Calculated properties

triclinic Ba₇Sr₆Hg(O₂)₁₄ [P-1] / DFT-r2SCAN / clamped-ion permittivity ε_∞ computed with the r2SCAN functional: 3.44